{"formula": "Ag3CuCo2Sn2", "sg": "P-4m2", "xc": "DFT-PBEsol", "net moment [μB per atom]": 0.18}
{"formula": "L12 PdCu3", "sg": "Pm-3m", "case": "+2% biaxial strain in the (001) plane", "xc": "DFT (LDA)", "remark": "doubtful", "mean Fermi velocity [10⁵ m/s]": 7.182}
{"formula": "CaSn3O4", "case": "two-dimensional crystal", "xc": "PBEsol+D3(BJ)", "calculated band gap [eV]": 2.30}
{"formula": "ordered HgS0.5Te0.5", "sg": "P-4m2, #115", "xc": "DFT-PBEsol", "volume [Å³ per atom]": 29.9}
{"formula": "PrCo10Ga3", "sg": "Fmm2, #42", "xc": "DFT-PBE", "volume [Å³ per atom]": 13.2}
{"formula": "Pt2Ru2GeSi3", "sg": "Pm, #6", "case": "(001) in-plane biaxial strain of +3%", "xc": "DFT-PBEsol", "mean in-plane stress, positive in tension [GPa]": 8.327}
{"formula": "Li2AgHF2", "sg": "P-3m1, #164", "case": "(0001) in-plane biaxial strain of +3%", "xc": "DFT-PBEsol", "energy relative to the unstrained cell [meV/atom]": 4.963, "mean in-plane stress, positive in tension [GPa]": 3.023}
{"formula": "Tl2CdSnTe4", "sg": "I-42m, #121", "xc": "MS2", "mean electron mass [electron masses]": 0.19}
{"formula": "MgCdZn2O4", "sg": "P3m1, #156", "case": "P3m1 chemical order, 10% hetero-pairs", "xc": "SevenNet-0 (machine-learned potential)", "volume [Å³ per atom]": 13.4}
{"formula": "CaF2-type NiSi2", "xc": "DFT-PBE", "density of states within about 0.2 eV of the Fermi level [states/eV per atom]": 0.304, "mean Fermi velocity [10⁵ m/s]": 6.914}
{"formula": "GaVS4", "sg": "Cmcm, #63", "xc": "DFT-PBEsol", "longest distance from V to its first shell of neighbours [Å]": 2.222}
{"formula": "Al2NP", "sg": "P3m1, #156", "xc": "DFT-PBE", "lattice constant a [Å]": 3.505, "lattice constant c [Å]": 11.50, "density [g/cm³]": 2.686, "mean distance to the nearest neighbour [Å]": 2.056, "shortest distance from N to its first shell of neighbours [Å]": 1.884, "longest distance from N to its first shell of neighbours [Å]": 2.078}